Computed values

Q: What does r2SCAN+rVV10 give for Sn_4 on clean Ti-terminated TiN(111) (lowest-energy isomer identified, without surface reaction) (remark: this method missed its lab check; the program warned about an electronic state; the slab's magnetism may be an artefact)?
A: The binding energy per atom against isolated adatoms (positive if bound) is 0.18 eV, the energy to detach one atom as an isolated adatom is 0.26 eV, the binding energy per atom against free atoms (positive if bound) is 4.71 eV and the energy to split into adsorbed clusters of 2 and 2 atoms is 0.07 eV.

Q: What does DFT-PBEsol give for In_6/α-cristobalite SiO₂(101) with 4.9 single Si–OH groups per nm² (lowest-energy isomer identified, without surface reaction) (remark: the same calculation in r2SCAN+rVV10 missed its lab check)?
A: The binding energy per atom against isolated adatoms (positive if bound) is 1.19 eV, the energy to detach one atom as an isolated adatom is 1.96 eV, the binding energy per atom against free atoms (positive if bound) is 1.79 eV and the energy to split into adsorbed clusters of 3 and 3 atoms is 3.19 eV.

Q: What does rev-vdW-DF2 give for a 4-atom Cu cluster on hydroxylated α-Al₂O₃(0001), with 15.3 bridging OH per nm² (lowest-energy isomer identified, without surface reaction) (remark: the same calculation in r2SCAN+rVV10 missed its lab check)?
A: The binding energy per atom against isolated adatoms (positive if bound) is 1.17 eV, the energy to detach one atom as an isolated adatom is 1.89 eV, the energy per atom relative to the bulk metal is 1.59 eV, the binding energy per atom against free atoms (positive if bound) is 2.01 eV and the energy to split into adsorbed clusters of 2 and 2 atoms is 0.92 eV.

Task: estimate the DFT-PBEsol result for Mo_6 on fully CH₃-terminated Si(111) (one CH₃ on each top Si atom) (lowest-energy isomer identified, without surface reaction) (remark: the same calculation in r2SCAN+rVV10 missed its lab check; an atom lies within the surface; includes the cost of raising sunken adatoms to the surface; rests on an intact structure that is metastable against reacting with the surface).
Answer: binding energy per atom against isolated adatoms (positive if bound) 0.57 eV and energy to detach one atom as an isolated adatom 2.32 eV

Task: estimate the rev-vdW-DF2 result for a 5-atom Mn cluster on monolayer MoS2 (lowest form found, unreacted with the surface) (remark: the same calculation in r2SCAN+rVV10 missed its lab check).
Answer: binding energy per atom against isolated adatoms (positive if bound) 1.10 eV and binding energy per atom against free atoms (positive if bound) 2.08 eV

Q: What does DFT-PBEsol give for an adsorbed Au 6-mer on O-modified Ru(0001) (2×2 adlayer, θ = 1/4, hcp threefold sites) (lowest-energy isomer identified, without surface reaction) (remark: the same calculation in r2SCAN+rVV10 missed its lab check; a larger cell may hold a lower, longer shape)?
A: The binding energy per atom against isolated adatoms (positive if bound) is 0.22 eV, the energy to detach one atom as an isolated adatom is 0.27 eV, the energy per atom relative to the bulk metal is 0.38 eV, the binding energy per atom against free atoms (positive if bound) is 3.36 eV, the energy to split into adsorbed clusters of 4 and 2 atoms is 0.42 eV and the energy to split into adsorbed clusters of 3 and 3 atoms is 0.44 eV.